A neutral O vacancy in FrHO [Cmc21] (36-atom supercell, referenced to the pure elements) was studied in hybrid DFT (HSE06) (remark: doubtful: it includes the strain energy of another functional's geometry), where its E_f equals 3.71 eV.
A neutral Pt vacancy (site 3 of 4) in Ti4Pt4Ge3Si [R3m] (36-atom supercell, referenced to the pure elements) was studied in DFT (r2SCAN), where its E_f equals 3.73 eV.